Formula  Symmetry  System  Theory  Remark  Result
TiN  Fm-3m, #225  free-standing 0.57 nm diameter [110] nanowire, 8 atoms per unit cell, composition Ti4N4, T = 300 K, transport along the wire axis  r²SCAN  not checked against measurements; magnetic here, unlike the bulk, perhaps spuriously  ballistic conductance G_b 1.92 G₀; ballistic conductance per unit area 0.585 ×10¹⁵ S/m²; ballistic conductance per unit area relative to bulk 0.466; conductivity relative to bulk at the same constant relaxation time 0.187; percentage of ballistic conductance from the spin channel that dominates transport 50 %
Al2Cu  I4/mcm, #140  free-standing 0.48 nm diameter [001] nanowire, 6 atoms per unit cell, composition Al4Cu2, T = 300 K, transport along the wire axis  PBEsol on rescaled r2SCAN geometries  not checked against measurements; gapped, so only thermal carriers conduct and the value is very unsure  ballistic conductance G_b 0.826 G₀; ballistic conductance per unit area 0.354 ×10¹⁵ S/m²; ballistic conductance per unit area relative to bulk 0.310; conductivity relative to bulk at the same constant relaxation time 0.161
AlNi  Pm-3m, #221  free-standing 2.14 nm diameter [100] nanowire, 88 atoms per unit cell, composition Al44Ni44, T = 300 K, transport along the wire axis  r²SCAN  not checked against measurements; the k-mesh may miscount a channel  ballistic conductance G_b 39.6 G₀; ballistic conductance per unit area 0.851 ×10¹⁵ S/m²; ballistic conductance per unit area relative to bulk 0.861; conductivity relative to bulk at the same constant relaxation time 0.561
ScAl3  Pm-3m, #221  free-standing 0.65 nm diameter [100] nanowire, 8 atoms per unit cell, composition Al6Sc2, T = 300 K, transport along the wire axis  r²SCAN  not checked against measurements; another spin state competes  ballistic conductance G_b with E_F shifted by -0.2 eV 2.62 G₀; ballistic conductance G_b with E_F shifted by -0.1 eV 3.87 G₀; ballistic conductance G_b with E_F shifted by +0.1 eV 2.46 G₀; ballistic conductance G_b with E_F shifted by +0.2 eV 3.06 G₀
RuAl  Pm-3m  free-standing 1.84 nm diameter [100] nanowire, 60 atoms per repeat, as Al30Ru30, 300 K, current along the wire  r²SCAN  not checked against measurements; magnetic here, unlike the bulk, perhaps spuriously; functionals differ widely on its moments; the k-mesh may miscount a channel  ballistic conductance G_b 32.8 G₀; ballistic conductance per unit area 0.951 ×10¹⁵ S/m²; ballistic conductance per unit area relative to bulk 0.750; conductivity relative to bulk at the same constant relaxation time 0.566; percentage of ballistic conductance from the spin channel that dominates transport 50 %
Cu  Fm-3m, #225  free-standing 1.27 nm diameter [111] nanowire, longitudinal transport at 300 K, 69 atoms per period  RPBE on rescaled r2SCAN geometries  not checked against measurements  ballistic conductance G_b 11.3 G₀; ballistic conductance per unit area 0.650 ×10¹⁵ S/m²; ballistic conductance per unit area relative to bulk 0.610; conductivity relative to bulk at the same constant relaxation time 0.325
Os  P6_3/mmc, #194  free-standing 1.23 nm diameter [2-1-10] nanowire, longitudinal transport at 300 K, 23 atoms per period  PBEsol on rescaled r2SCAN geometries  not checked against measurements; functionals differ widely on its moments; its moments gain little, and may vanish with more k-points  ballistic conductance G_b 21.1 G₀; ballistic conductance per unit area 1.40 ×10¹⁵ S/m²; ballistic conductance per unit area relative to bulk 1.18; conductivity relative to bulk at the same constant relaxation time 0.736
CoSi  P213  free-standing 0.81 nm diameter [110] nanowire, 30 atoms per repeat, as Co15Si15, 300 K, current along the wire  RPBE on rescaled r2SCAN geometries  not checked against measurements  ballistic conductance G_b 1.40 G₀; ballistic conductance per unit area 0.207 ×10¹⁵ S/m²; ballistic conductance per unit area relative to bulk 2.74; conductivity relative to bulk at the same constant relaxation time 2.12; majority-spin fraction of the ballistic conductance 67 %
Pt  Fm-3m  free-standing 0.44 nm diameter [111] nanowire, 7 atoms per repeat, 300 K, current along the wire  r2SCAN on rescaled PBEsol geometries  not checked against measurements; very sensitive to the Fermi level  ballistic conductance G_b 1.74 G₀; ballistic conductance per unit area 0.858 ×10¹⁵ S/m²; ballistic conductance per unit area relative to bulk 0.428; conductivity relative to bulk at the same constant relaxation time 0.513; majority-spin fraction of the ballistic conductance 60 %
CoSi2  Fm-3m  free-standing 0.85 nm diameter [100] nanowire, 24 atoms per repeat, as Co8Si16, 300 K, current along the wire  RPBE on rescaled r2SCAN geometries  not checked against measurements; functionals differ widely on its moments  ballistic conductance G_b 2.36 G₀; ballistic conductance per unit area 0.315 ×10¹⁵ S/m²; ballistic conductance per unit area relative to bulk 0.401; conductivity relative to bulk at the same constant relaxation time 0.120; percentage of ballistic conductance from the spin channel that dominates transport 52 %
Rh  Fm-3m, #225  free-standing 0.96 nm diameter [110] nanowire, longitudinal transport at 300 K, 14 atoms per period  PBEsol on rescaled r2SCAN geometries  not checked against measurements; functionals differ widely on its moments  ballistic conductance G_b with E_F shifted by -0.2 eV 17.5 G₀; ballistic conductance G_b with E_F shifted by -0.1 eV 17.5 G₀; ballistic conductance G_b with E_F shifted by +0.1 eV 17.3 G₀; ballistic conductance G_b with E_F shifted by +0.2 eV 15.6 G₀
IrSi  Pnma, #62  free-standing 0.47 nm diameter [010] nanowire, 4 atoms per unit cell, composition Ir2Si2, T = 300 K, transport along the wire axis  PBEsol on rescaled r2SCAN geometries  not checked against measurements  ballistic conductance G_b 1.47 G₀; ballistic conductance per unit area 0.658 ×10¹⁵ S/m²; ballistic conductance per unit area relative to bulk 0.950; conductivity relative to bulk at the same constant relaxation time 1.46